r2SCAN meta-GGA gives PdNi3In2 (P-6m2) a density of states within about 0.2 eV of the Fermi energy of 0.782 states/eV per atom.
DFT (PBEsol) predicts that a 2D slab of MoTaSe4 has a density of states within about 0.2 eV of the Fermi energy of 0.474 states/eV per atom.
WC predicts that Sr2MnS4 (I4/mmm) (+3.6% biaxial strain in the (001) plane) has a density of states within about 0.2 eV of the Fermi energy of 0.523 states/eV per atom, a spin polarization near the Fermi level of 17.17 % and a largest on-site spin moment of 3.103 μB.
DFT (PBEsol) gives a 2D slab of PtSSe a density of states within about 0.2 eV of the Fermi energy of 0.819 states/eV per atom.